r²SCAN run on InGaZnO₄ in the amorphous state, H atom (neighbours In at 1.86 Å (which has 4 O), In at 2.19 Å (5 O); nearest O at 2.47 and 2.50 Å) at interstitial H (charge -1; as H on metal; nearest metals In at 1.9 Å, In at 2.2 Å, Ga at 2.6 Å, Ga at 2.6 Å and Zn at 2.8 Å) (remark: such values missed their lab check, which had only other elements; a learned potential made the glass; usually not the lowest form at this charge) finished: ²H quadrupole coupling constant C_Q = 0.032 MHz, ηQ = 0.35
r²SCAN+rVV10 run on Zr(NEtMe)4 adsorbed on α-cristobalite SiO2(101) with 4.9 Si-CH3 per nm², coverage 0.61 per nm², intact (remark: not checked against measurements) finished: adsorption energy, negative when adsorption is favourable = -0.64 eV
r²SCAN+rVV10 run on hydroxyl-terminated monoclinic HfO₂(001) with 7.6 bridging OH/nm², loaded with 3.8 HF/nm², removal of one surface atom as H2O(g), 1.05 nm² cell (remark: not checked against measurements; an upper bound) finished: energy required for removal at the least strongly held site found, any ligands being taken from the surface = 1.49 eV
vdW-DF2 run on CoCp(CO)2 adsorbed on bare Ru(0001), coverage 0.99 per nm², reacted: split into CoC6H5O (on Ru) and CO (on Ru), 1 Co-C bond opened (remark: the same calculation in r2SCAN+rVV10 missed its lab check; other products may be lower) finished: reactive adsorption energy E_ads vs. gas-phase adsorbate (more negative = stronger binding) = -2.48 eV